Calculated properties

cadmium iron bromide CdFeBr4, sheet | GGA-PBE | calculated band gap 0.00 eV
h-BN | r²SCANh | calculated band gap 4.87 eV; vs measured: band gap = 6.4 eV (hexagonal, approximate)
indium gallium oxide InGaO3 (R-3), external pressure of 8 GPa | GW (G0W0 from PBE) | calculated band gap 3.49 eV; vs measured: InGaO3 (β-Ga2O3 type, C2/m) at ambient pressure: band gap = 3.3 eV (approximate)
PbSi7C8 (P3m1) | HSEsol | calculated band gap 0.78 eV